At the rev-vdW-DF2 level, the reaction 2/3 Al(CH3)3(g) + MoO2Cl2(g) → Mo(s) + 2/3 AlCl3(g) + 2 CO(g) + 3 H2(g) (remark: this method missed its lab check, putting depositions too far uphill) shows a ΔE_rxn (electronic) of 2.67 eV, a free energy of reaction, ΔGr, at 200 °C and a partial pressure of 1 bar for each gas of -0.19 eV, a free energy of reaction, ΔGr, at 300 °C and a partial pressure of 1 bar for each gas of -0.66 eV and a free energy of reaction, ΔGr, at 400 °C and a partial pressure of 1 bar for each gas of -1.14 eV.
At the optB88-vdW//rev-vdW-DF2 level, the reaction Ru(CH2CHCHCH2)(PhEt)(g) + 8 H2(g) → Ru(s) + 4 C2H4(g) + 4 CH4(g) (PhEt: ethylbenzene) (remark: this method missed its lab check, putting depositions too far uphill) shows a ΔE_rxn (electronic) of -3.77 eV, a free energy of reaction, ΔGr, at 200 °C and a partial pressure of 1 bar for each gas of -3.06 eV, a free energy of reaction, ΔGr, at 300 °C and a partial pressure of 1 bar for each gas of -3.13 eV and a free energy of reaction, ΔGr, at 400 °C and a partial pressure of 1 bar for each gas of -3.17 eV.